First-principles data

amorphous ternary oxide containing gallium and zinc in a mole ratio of 1 to 5, Zn atom (bonded to 4 O; 3.56 Å from the defect) at an O vacancy holding two H (charge 0; as two H on metals; the missing O was bonded to 1 Ga and 3 Zn; nearest metals Ga at 1.6 Å, Zn at 2.1 Å, Zn at 2.2 Å, Zn at 3.0 Å and Zn at 3.5 Å)
functional: HSE06 on r2SCAN geometries
remark: such values missed their lab check; a learned potential made the glass; includes a lasting rearrangement of the glass
⁶⁷Zn quadrupolar coupling constant C_Q: 17.5 MHz

amorphous ternary oxide containing indium and zinc in a mole ratio of 1 to 1, Zn atom (bonded to 4 O; 2.43 Å from the defect) at an O vacancy with one H 2.3 Å away (charge -1; as H on metal; the missing O was bonded to 1 In and 3 Zn; the metals nearest to the vacant site are In at 1.5 Å, Zn at 1.7 Å, Zn at 1.9 Å, Zn at 2.4 Å and Zn at 3.4 Å)
functional: HSE06 on r2SCAN geometries
remark: such values missed their lab check; a learned potential made the glass; it may ionize in a larger cell; metals trap two of the electrons, and in HSE06 such forms are almost never as stable as charge +1
⁶⁷Zn quadrupolar coupling constant C_Q: 17.4 MHz